Calculated properties

With LAK on r2SCAN geometries, we obtain for a Zn atom (bonded to 3 O and 1 H; to 4 O without the defect; 1.76 Å from the defect) at an O vacancy holding one H (charge -1; as H on metal; the missing O was bonded to 1 In, 1 Ga and 1 Zn; nearest metals Ga at 1.8 Å, Zn at 2.1 Å, In at 2.3 Å, Zn at 2.9 Å and Zn at 3.2 Å) in a-InGaZnO<sub>4</sub> at a low density of 5.24 g/cm³ (remark: such values missed their lab check; a learned potential made the glass; it may ionize in a larger cell; metals trap two of the electrons, and in HSE06 such forms are almost never as stable as charge +1) a ⁶⁷Zn NMR quadrupolar coupling parameter C_Q of 24.3 MHz.

Calculations on the reaction CH2NH2* → CHNH2* + H* on Al-terminated Al3Ta(110) with r2SCAN+rVV10//rev-vdW-DF2 (remark: not checked against measurements) yield a Δ<sub>r</sub>E for separately adsorbed species of 1.12 eV.